compound	space group	method	in-plane (ab) electron effective mass [mₑ]	effective electron mass in the c direction [mₑ]
Bi₂Ca₃	R3̄c	r2SCAN+rVV10	0.22	0.13